tetragonal AuRbC2 (space group P42/mmc, tetragonal) by PBEsol -> highest zone-centre vibration of the computed cell 2021 cm⁻¹